- the reaction CF3CHO* → CF3CO* + H* on Ru(0001): optB88-vdW//rev-vdW-DF2 (remark: the same calculation in rev-vdW-DF2 missed its lab check) activation energy from the adsorbed reactant 0.32 eV, transition-state energy referenced to the vapor-phase reactant -1.30 eV